Simulation summary

We ran r2SCAN on Rh₂CdGe [I4/mmm] and found that its formation energy per atom is -0.26 eV per atom.
When Li₃Bi [P6₃/mmc] is calculated with r2SCAN, the atomic volume is 21.1 Å³/atom.
When InZrSe₃ [P-3m1] is calculated with r2SCAN+rVV10, the formation energy per atom is -1.19 eV per atom.
We ran r2SCAN+rVV10 on Cr₃SeCl₇ [P3m1] (remark: the magnetic order is undecided) and found that its net magnetization is 0.82 Bohr magnetons per atom.
When Fe2ZnN [P63/mmc] is calculated with PBE, the formation energy per atom is -0.03 eV per atom.
We ran PBE on Nd3Tl4 [R-3] and found that its formation energy per atom is -0.38 eV per atom.
We ran r2SCAN on ScCo₂Sn₃ [P-4m2] and found that its atomic volume is 19.2 Å³/atom.
When CsAsTeO₆ [P4₁22] is calculated with r2SCAN, the net magnetization is 0.00 Bohr magnetons per atom.